First-principles data

outward diffusive transport of N at the mixed Si–Ti termination of Ti5Si3(0001) (4.2 at./nm² of adsorbed N (2 per simulation cell), weakest-bound atom migrating from the deeper (2.15–4.3 Å) to the shallower (≤ 2.15 Å) subsurface region, most stable site in each, others as surface spectators) was studied in rev-vdW-DF2 + harmonic transition-state theory (remark: not checked against measurements), where its base-10 logarithm of the rate constant in s⁻¹ at 200 °C equals -23.2, its base-10 logarithm of the rate constant in s⁻¹ at 300 °C equals -16.9 and its base-10 logarithm of the rate constant in s⁻¹ at 400 °C equals -12.5.